Computed values

Formula	Space group	Functional	Result
Rb2MnFeCl6	Immm, no. 71	r²SCAN+U+rVV10	electron effective mass along a 2.3 mₑ; effective mass of electrons along the crystallographic c axis 4.0 mₑ; b-axis electron effective mass 6.0 mₑ
Y2NiIr	P2_1/m, no. 11	DFT-r2SCAN	ε1 at 633 nm -2.5; imaginary part of the dielectric function at 633 nm 26